First-principles data

Calculations on an O atom (bonded to 3 In; 3.11 Å from the defect) at an O vacancy holding one H (charge -1; as H on metal; the missing O was bonded to 2 In and 1 Ga; nearest metals Ga at 2.1 Å, Ga at 2.3 Å, In at 2.6 Å, In at 2.8 Å and In at 3.5 Å) in InGaZnO4 (amorphous) with HSE06 on r2SCAN geometries (remark: such values missed their lab check; a learned potential made the glass; it may ionize in a larger cell; metals trap two of the electrons, and in HSE06 such forms are almost never as stable as charge +1) yield a C_Q(¹⁷O) of 4.17 MHz.